According to rev-vdW-DF2, B4N2PSb (Cm) (-3% biaxial strain in the (100) plane) has an electronic DOS in a window of about ±0.2 eV centered on the Fermi energy of 0.100 states/eV per atom and a mean in-plane normal stress in the tension-positive convention of -12.07 GPa. At the r2SCAN level, WPt₂S₄Te₂ (C2/m) shows a mass per unit volume of 7.711 g/cm^3, a mean nearest-neighbor separation of 2.461 angstrom, a cell length a of 19.03 angstrom, a b of 3.556 angstrom, a unit cell dimension c of 6.154 angstrom and a β (conventional cell) of 98.06 deg. According to PBEsol, La₄Ti₃O₁₂ (R3̄) has a directional harmonic mean hole mass ⟨1/mh*⟩⁻¹ of 1.250 m_e. At the HSE06 level, PbIn₂Te₄ (I422) shows a computed minimum direct band gap of 1.283 eV and a directional harmonic mean hole mass ⟨1/mh*⟩⁻¹ of 0.515 m_e. According to mBEEF, BeZn3TeS3 (R3m) has a strong-absorption onset (α = 10 μm⁻¹) of 3.824 eV, an optical reflectivity at a wavelength of 589 nm of 19.31 %, an index of refraction at 589 nm of 2.568, an imaginary refractive index (589 nm) of 0.001, an index of refraction at 193 nm of 2.807 and an imaginary refractive index (193 nm) of 2.390. According to TPSSh, InSH (Pm) (under uniaxial strain of +2% in the [001] direction, other dimensions fixed) has a computed band gap of 2.31 eV. At the PBEsol level, Ba₅SnS₆ (C2/m) (-3% (100) biaxial strain) (remark: doubtful: two programs disagree under PBEsol) shows a strain energy per atom of 12.54 meV per atom. According to r2SCAN, HgIn₄As₄Se (R3m) has a formation enthalpy of -0.37 eV per atom. According to rVV10, C₁₈H₁₀Cl₂N₂ (P2₁/c) (remark: doubtful) has an electron effective mass m* of 3.60 m_e. According to r2SCAN, V5Al2C3 (R-3m) has a cell length a of 2.898 angstrom, a unit cell dimension c of 46.44 angstrom, a mass per unit volume of 5.085 g/cm^3 and a mean nearest-neighbor separation of 2.152 angstrom. At the PET-OMat-S+D3(BJ) (machine-learned potential) level, LiNbRuPb (F4̄3m) shows a Hill shear modulus of 61.25 GPa, a Young's modulus E in the Hill approximation of 162.5 GPa, a C11 of 215.5 GPa, a C12 of 126.3 GPa, a C44 of 75.73 GPa and a Poisson's ratio (Voigt–Reuss–Hill average) of 0.326. According to r2SCAN, Mg₂LaTaO₆ (R3̄) (remark: doubtful) has a directional harmonic mean hole mass ⟨1/mh*⟩⁻¹ of 2.718 m_e.